First-principles data

tetragonal (P4mm) KNbO3(001) sandwiched between short-circuited Pt(001) electrodes, NbO2-bottom, KO-top film 16 cation planes thick, fcc Pt electrodes in-plane matched to the film, abrupt single-domain, P toward the top electrode after spontaneous reversal from the opposite direction, plane numbering increasing along P by r2SCAN+rVV10 (remark: not checked against measurements) => Fermi-level density of states of cation layer 13 0.0038 per eV per cation, Fermi-level density of states of cation layer 14 9.7e-05 per eV per cation, Fermi-level density of states of cation layer 15 0.047 per eV per cation, Fermi-level density of states of cation layer 16 0.019 per eV per cation
short-circuited capacitor of tetragonal P4mm PbTiO3 (001) between a SrO-terminated SrRuO3(001) bottom electrode and an Au(001) top electrode, 17 cation planes thick, ending in TiO2, cubic perovskite SrRuO3 and fcc Au strained to fit the film, abrupt single-domain model, polarized away from the top interface, reached by spontaneous reversal from the opposite polarity, planes counted from the interface that the polarization points away from by r2SCAN+rVV10 (remark: not checked against measurements; the top electrode is strained by up to 5.7%) => Fermi-level density of states of cation layer 13 0.024 per eV per cation, Fermi-level density of states of cation layer 14 0.0016 per eV per cation, Fermi-level density of states of cation layer 15 0.21 per eV per cation, Fermi-level density of states of cation layer 16 0.0036 per eV per cation, Fermi-level density of states of cation layer 17 0.19 per eV per cation